First-principles data

DFT-LDA run on CsBa2PI2 (space group P-6m2) (remark: without LO-TO splitting) finished: highest-frequency Γ mode without LO–TO splitting = 228 cm⁻¹
PBE+U run on LiMg2Mn3O8 (space group R3m, #160) finished: formation energy = -2.3 eV/atom